DFT results

Task: estimate the LDA result for antipolar orthorhombic (Pbca) Hf0.5Zr0.5O2 with Ga on 12.5% of the cation sites and compensating vacancies on 3.12% of the O sites (clamped to the polar phase's (001) plane at -2% biaxial strain, in its own lowest orientation, one quasi-random Hf14Zr14Ga4O62 cell) (remark: not checked against measurements).
Answer: energy relative to the polar orthorhombic Pca2_1 film -9.9 meV per formula unit

Q: What does r2SCAN give for the P21/c monoclinic phase of ZrO2 with Ba dopants at 6.25% of cation sites and charge-neutralizing O vacancies at 3.12% of sites (εxx = εyy = -2% referred to the polar phase's (111) plane, this phase's own lowest-energy orientation, one SQS realization, Zr30Ba2O62) (remark: not checked against measurements)?
A: The energy relative to the polar orthorhombic Pca2_1 film is 26.1 meV per formula unit.

Q: What does r2SCAN+rVV10 give for antipolar orthorhombic (Pbca) Hf0.5Zr0.5O2 with Al on 6.25% of the cation sites and Ta on 6.25% of the cation sites (clamped to the polar phase's (001) plane at 0% biaxial strain, in its own lowest orientation, one quasi-random Hf14Zr14Al2Ta2O64 cell) (remark: not checked against measurements)?
A: The energy relative to the polar orthorhombic Pca2_1 film is 10.8 meV per formula unit.

Task: estimate the r2SCAN result for Zn-doped, O-deficient tetragonal Hf0.5Zr0.5O2 (P42/nmc) with Zn on 3.12% of cation sites and compensating vacancies on 1.56% of O sites (εxx = εyy = +2% referred to the polar phase's (001) plane, this phase's own lowest-energy orientation, one SQS realization, Zr16Hf15ZnO63) (remark: the same calculation in r2SCAN+rVV10 missed its lab check; the tetragonal cell is distorted, and is tetragonal only on average).
Answer: energy relative to the polar orthorhombic Pca2_1 film 24.9 meV per formula unit

Task: estimate the HSE06 on r2SCAN+rVV10 geometries result for HfO2 in the monoclinic P21/c structure with 3.12% O-site vacancies, uncompensated (lattice-matched to the (111) plane of the polar phase at 0% biaxial strain, in its own lowest-energy orientation, Hf32O62 supercell) (remark: not checked against measurements; the monoclinic phase is strongly distorted).
Answer: energy relative to the polar orthorhombic Pca2_1 film 16.0 meV per formula unit

Q: What does PBEsol give for the P21/c monoclinic phase of ZrO2 with Nd dopants at 6.25% of cation sites and charge-neutralizing O vacancies at 1.56% of sites (εxx = εyy = 0% referred to the polar phase's (111) plane, this phase's own lowest-energy orientation, one SQS realization, Zr30Nd2O63) (remark: not checked against measurements)?
A: The energy relative to the polar orthorhombic Pca2_1 film is 54.8 meV per formula unit.

Task: estimate the PBEsol result for Gd-doped, O-deficient tetragonal HfO2 (P42/nmc) with Gd on 6.25% of cation sites and compensating vacancies on 1.56% of O sites (εxx = εyy = -2% referred to the polar phase's (111) plane, this phase's own lowest-energy orientation, one SQS realization, Hf30Gd2O63) (remark: the same calculation in r2SCAN+rVV10 missed its lab check; the tetragonal cell is distorted, and is tetragonal only on average).
Answer: energy relative to the polar orthorhombic Pca2_1 film -0.8 meV per formula unit

Task: estimate the HSE06 on r2SCAN+rVV10 geometries result for antipolar orthorhombic (Pbca) Hf0.5Zr0.5O2 with Ba on 3.12% of the cation sites and compensating vacancies on 1.56% of the O sites (clamped to the polar phase's (001) plane at -3% biaxial strain, in its own lowest orientation, one quasi-random Zr16Hf15BaO63 cell) (remark: not checked against measurements).
Answer: energy relative to the polar orthorhombic Pca2_1 film -85.9 meV per formula unit

Q: What does r2SCAN+rVV10 give for Y-doped, O-deficient tetragonal Hf0.5Zr0.5O2 (P42/nmc) with Y on 12.5% of cation sites and compensating vacancies on 3.12% of O sites (εxx = εyy = 0% referred to the polar phase's (001) plane, this phase's own lowest-energy orientation, one SQS realization, Hf14Zr14Y4O62) (remark: this method missed its lab check; the tetragonal cell is distorted, and is tetragonal only on average)?
A: The energy relative to the polar orthorhombic Pca2_1 film is 6.8 meV per formula unit.

Task: estimate the r2SCAN result for the non-polar Pbcn phase of HfO2 with 6.25% of the cations replaced by Sn (εxx = εyy = 0% referred to the polar phase's (001) plane, this phase's own lowest-energy orientation, one SQS realization, Hf30Sn2O64) (remark: not checked against measurements).
Answer: energy relative to the polar orthorhombic Pca2_1 film 19.5 meV per formula unit

Task: estimate the PBEsol result for the P21/c monoclinic phase of HfO2 with Y dopants at 6.25% of cation sites and charge-neutralizing O vacancies at 1.56% of sites (εxx = εyy = -1% referred to the polar phase's (001) plane, this phase's own lowest-energy orientation, one SQS realization, Hf30Y2O63) (remark: not checked against measurements).
Answer: energy relative to the polar orthorhombic Pca2_1 film -39.0 meV per formula unit

Q: What does LDA give for the P21/c monoclinic phase of HfO2 with Mg dopants at 6.25% of cation sites and charge-neutralizing O vacancies at 3.12% of sites (εxx = εyy = +2% referred to the polar phase's (111) plane, this phase's own lowest-energy orientation, one SQS realization, Hf30Mg2O62) (remark: not checked against measurements)?
A: The energy relative to the polar orthorhombic Pca2_1 film is -2.2 meV per formula unit.

Q: What does r2SCAN+rVV10 give for monoclinic (P21/c) Hf0.5Zr0.5O2 with Sn on 6.25% of the cation sites (clamped to the polar phase's (111) plane at 0% biaxial strain, in its own lowest orientation, one quasi-random Hf15Zr15Sn2O64 cell) (remark: not checked against measurements; the monoclinic phase is strongly distorted)?
A: The energy relative to the polar orthorhombic Pca2_1 film is 32.7 meV per formula unit.

Task: estimate the HSE06 on r2SCAN+rVV10 geometries result for antipolar orthorhombic (Pbca) Hf0.5Zr0.5O2 with Sc on 12.5% of the cation sites and compensating vacancies on 3.12% of the O sites (clamped to the polar phase's (001) plane at 0% biaxial strain, in its own lowest orientation, one quasi-random Hf14Zr14Sc4O62 cell) (remark: not checked against measurements).
Answer: energy relative to the polar orthorhombic Pca2_1 film -1.2 meV per formula unit

Q: What does r2SCAN give for monoclinic (P21/c) HfO2 with Sc on 6.25% of the cation sites and compensating vacancies on 1.56% of the O sites (clamped to the polar phase's (001) plane at +1% biaxial strain, in its own lowest orientation, one quasi-random Hf30Sc2O63 cell) (remark: not checked against measurements)?
A: The energy relative to the polar orthorhombic Pca2_1 film is -56.1 meV per formula unit.

Task: estimate the r2SCAN+rVV10 result for La-doped, O-deficient tetragonal HfO2 (P42/nmc) with La on 6.25% of cation sites and compensating vacancies on 1.56% of O sites (εxx = εyy = +2% referred to the polar phase's (111) plane, this phase's own lowest-energy orientation, one SQS realization, Hf30La2O63) (remark: this method missed its lab check; the tetragonal cell is distorted, and is tetragonal only on average).
Answer: energy relative to the polar orthorhombic Pca2_1 film 14.2 meV per formula unit